Calculated properties

When ordered Ga0.25Al0.75As (P-4m2) is calculated with HSE06@PBE, the calculated minimum vertical band gap is 1.991 eV. In the lab, Ga0.25Al0.75As (alloy, F-43m) shows a smallest direct gap of 2.42 eV (300 K, Schottky barrier photoresponse).

We ran DFT-HSE06 on ScYN2 (P3m1) and found that its calculated minimum vertical band gap is 2.955 eV.